We ran AM05 on monoclinic barium lanthanum bismuth chloride (BaLaBiCl<sub>8</sub>) (C2, no. 5) (remark: doubtful: the cell and its end members may not have kept one structure) and found that its BaLa<sub>2</sub>Cl<sub>8</sub>–BaBi<sub>2</sub>Cl<sub>8</sub> mixing energy (C2/m endmembers as reference) is 1.364 meV/atom.